Calculated properties

interstitial H near the interface of Al2SiO5 on GaN(0001), 2.3 Å into the amorphous Al2SiO5 from interface 2, the N face, (000-1), of GaN against Al2SiO5, bonded to 2 O at charge +1, bonded to 1 Al at charge -1 | HSE06 hybrid DFT (remark: one site in one model; shallow levels aren't counted) | energetically favoured charge state with E$_{F}$ at the top of the GaN valence band: 1 e | q(E$_{F}$ = E$_{CBM}$), GaN: -1 e